At the rev-vdW-DF2//r2SCAN+rVV10 level, the reaction O-H* + Hf(MeCp)2Me2 → O-Hf(MeCp)Me2* + MeCpH (Hf(MeCp)2Me2 = dimethylbis(methylcyclopentadienyl)hafnium) on amorphous MoO3 with 4.1 OH per nm² (a model of molybdenum's native oxide) (1.46 nm² cell) (remark: r2SCAN+rVV10 missed its lab check on barriers; from a constrained structure, not a true saddle; one patch of a glass that a learned potential made) shows an activation barrier (from the adsorbed state) of 0.84 eV and a transition-state energy (relative to the separated reactants) of 0.04 eV.
According to r2SCAN+rVV10, the reaction [C8H17S]* + Ru(tmm)(CO)3 → [C8H17S]Ru(tmm)(CO)2* + CO (Ru(tmm)(CO)3 = tricarbonyl(trimethylenemethane)ruthenium) at a full inhibitor layer of 1-octanethiol (bound by OctSH → C8H17S* + ½ H2; 5.6 per nm²), less one molecule per cell, on pristine TiN(100) (1.78 nm² cell) (remark: not checked against measurements; from a constrained structure, not a true saddle; its electronic state is in doubt; the reference layer relaxed to a lower form) has an activation barrier (from the adsorbed state) of 3.30 eV.
At the optB88-vdW//r2SCAN+rVV10 level, the reaction O-H* + Ru(chd)(CO)3 → O-Ru(CO)3(chd·H)* (Ru(chd)(CO)3 = tricarbonyl(1,3-cyclohexadiene)ruthenium) on non-crystalline RuO2 skin on Ru(0001) carrying 3.8 OH groups per nm² (native oxide of ruthenium, modelled) (1.57 nm² cell) (remark: r2SCAN+rVV10 missed its lab check on barriers; a lower, reacted state exists; its electronic state is in doubt; one patch of a glass that a learned potential made; other bonds change too) shows an activation barrier (from the adsorbed state) of 1.26 eV.
At the r2SCAN+rVV10 level, the reaction Mo(CO)6 → MoC6O6* (in which its C bonds to the surface's O) on pristine amorphous HfO2 (1.19 nm² cell) (remark: this method missed its lab check on barriers; one patch of a glass that a learned potential made) shows an activation barrier (from the adsorbed state) of 0.47 eV and a transition-state energy (relative to the separated reactants) of -0.71 eV.